Calculations on the reaction CCTBA → Co2(CO)5(C6H10)* + CO (CCTBA = dicobalt hexacarbonyl tert-butylacetylene) on amorphous SiO<sub>2</sub> with 4.1 OH/nm² (1.45 nm² supercell, gas pressure 10 Pa) with transition-state theory on r2SCAN+rVV10 (remark: this method missed its lab check on sticking probabilities; a lower path may exist; one patch of a glass that a learned potential made; the saddle may be that of another motion; the slab has a lower form) yield a log10 of the net rate per site in s⁻¹, ignoring competing reactions (150 °C) of -10.7, a log10 of the net rate per site in s⁻¹, ignoring competing reactions (250 °C) of -8.7, a log10 of the net rate per site in s⁻¹, ignoring competing reactions (350 °C) of -7.4 and a log10 of the net rate per site in s⁻¹, ignoring competing reactions (450 °C) of -6.4.